| Crystal | Symmetry | System | Theory | Remark | Highest phonon wavenumber at q = 0 (without LO–TO splitting) [cm⁻¹] |
|---|---|---|---|---|---|
| CaAgCl$_{3}$ | P$\bar{3}$1m | - | SevenNet-0 (machine-learned potential) | doubtful: it relaxed to a cell whose proportions differ from the given one's by over 8%; without LO-TO splitting | 222 |
| ScCdGa | P$\bar{6}$m2 | - | PET-OMat-S (machine-learned potential) | without LO-TO splitting | 192 |
| Pb$_{2}$CdI$_{6}$ | P$\bar{3}$1m | under biaxial strain of -0.75% in the (0001) plane | HSE06+D3 | without LO-TO splitting | 120 |
| Mn$_{4}$CP | I422 | using the Mn$_{4}$BC cell parameters | GGA-PBEsol | without LO-TO splitting | 621 |